Computed values

Calculations on Se vacancy in Hf2N2Se in P63/mmc with DD-RSH-CAM (remark: further charges may be stable) yield a transition level ε(+1/+2) measured from the VBM of 1.17 eV, a transition level ε(+1/+2) measured down from the CBM of 0.38 eV, a transition level ε(0/+1) measured from the VBM of 1.54 eV and a transition level ε(0/+1) measured down from the CBM of 0.01 eV.